First-principles data

PdAuAgIn2 [P3m1]
functional: MACE-MPA-0 (machine-learned potential)
volume: 21.1 Å³ per atom